Within r2SCAN+rVV10, the ligand transfer F* + AlCl(CH3)2 → Cl* + AlF(CH3)2, which hands Cl to a top Al atom (originally bonded to 2 O and 2 F; already with 1 Cl in place of as many F) on fluorinated α-Al$_2$O$_3$(0001) with 10.2×10¹⁴ F/cm² (surface area of 1.37 nm² per cell) (remark: the starting surface has a lower form) is found to have a length of the new Cl-Al bond in the product of 2.23 Å.